Simulation summary

1. Al2Pt (Fm-3m, no. 225), B interstitial, B kicks out one Pt and occupies its site, B2H6 and H2 partial pressures of 1 bar each, neglecting compound formation: r2SCAN+rVV10 on rescaled r2SCAN geometries (remark: not checked against measurements; the lowest interstitial has a host atom off its site, which may take a high barrier to reach; in the undisturbed crystal it would dissolve less, bind to vacancies much more strongly and perhaps move faster; beyond the dilute limit, so only a formal value) base-10 logarithm of the solid solubility of boron at 800 °C in atoms per matrix atom 0.6
2. Ta2N (P-31m, no. 162), B interstitial, B kicks out one N and occupies its site, B2H6 and H2 partial pressures of 1 bar each, neglecting compound formation: PBEsol on rescaled r2SCAN geometries (remark: not checked against measurements; the lowest interstitial has a host atom off its site, which may take a high barrier to reach; in the undisturbed crystal it would dissolve less, bind to vacancies more strongly and perhaps move faster; beyond the dilute limit, so only a formal value) base-10 logarithm of the solid solubility of boron at 100 °C in atoms per matrix atom 4.0, base-10 logarithm of the solid solubility of boron at 400 °C in atoms per matrix atom 4.5, base-10 logarithm of the solid solubility of boron at 800 °C in atoms per matrix atom 4.9